{"formula": "Au1 Li2", "sg": "#62", "xc": "HSE06", "remark": "doubtful: it includes the strain energy of another functional's geometry", "ΔE (vs. Immm phase) [meV per atom]": 5.76}
{"formula": "TiTa2Mo", "sg": "F-43m", "xc": "HSE06", "remark": "doubtful: it includes the strain energy of another functional's geometry", "ΔE (vs. Immm phase) [meV per atom]": 103.9}
{"formula": "Au1 F6 I1", "sg": "#225", "xc": "LDA (VWN)", "remark": "doubtful: it includes the strain energy of another functional's geometry", "ΔE (vs. Immm phase) [meV per atom]": -0.080}
{"formula": "Ru1 Ti3", "sg": "#225", "xc": "LDA", "remark": "doubtful", "ΔE (vs. Immm phase) [meV per atom]": 109.0}
{"formula": "Ag1 Pd2 Sr2", "sg": "#127", "xc": "PBEsol", "ΔE (vs. Immm phase) [meV per atom]": 91.46}
{"formula": "Pb2 S3 Sn1", "sg": "#59", "xc": "HSE06", "ΔE (vs. Immm phase) [meV per atom]": -8.26}
{"formula": "Au3 Ga1", "sg": "#62", "xc": "LDA", "remark": "doubtful: it includes the strain energy of another functional's geometry", "ΔE (vs. Immm phase) [meV per atom]": 0.13}
{"formula": "Ta1 W7", "sg": "#65", "xc": "AM05", "remark": "doubtful: it includes the strain energy of another functional's geometry", "ΔE (vs. Immm phase) [meV per atom]": 0.25}